Computed values

Crystal & Case & Method & Remark & Minimum O–Ti bond length [Å] & d$_{max}$(O–Ti) [Å] \\
\hline
TiN(111), with a full layer of O in the places of the next N, and H on one O in three & surface O atom (bonded to 3 Ti; level with the adsorbate-free surface's top heavy atom) beside reacted N2O (split into N2 (with no bond to the surface) and O (on Ti)), coverage 1.08 per nm² & r2SCAN+rVV10 & an idealized termination; other products may be lower & 1.93 & 1.98 \\